Cd4Te3Se in No. 25, Se_Cd, site 1a at 0 0 0
functional: r2SCAN+rVV10 with HSE06 band edges
remark: further charges may be stable
no-phonon line energy for electron trapping by the defect in charge state +1: 1.14 eV
Franck-Condon shift d_FC for capture of an electron by a center of charge +1: 0.51 eV
avg. phonon energy (e⁻ capture at q = +1): 15 meV
lower-bound estimate of the Huang–Rhys parameter S for electron trapping in charge state +1: 33.1
classical nonradiative multiphonon (NMP) barrier for electron capture in charge state +1: 0.20 eV
emission peak energy for radiative electron capture in charge state +1: 0.63 eV

monoclinic zirconia, C_O-Al_Zr pair
functional: HSE06
remark: the host may rearrange around Al_Zr–C_O(+5); Al_Zr–C_O(+5) may not be converged
(3+/5+) transition level above the valence band: 2.25 eV
(3+/5+) transition level below the conduction band: 2.96 eV